Calculated properties

(110)-oriented chalcopyrite copper gallium diselenide surface, 5.9-Å-thick slab; PW91; calculated minimum direct band gap: 1.008 eV; vs experiment: bulk CuGaSe2 (chalcopyrite, I-42d): band gap = 1.65 eV (298 K)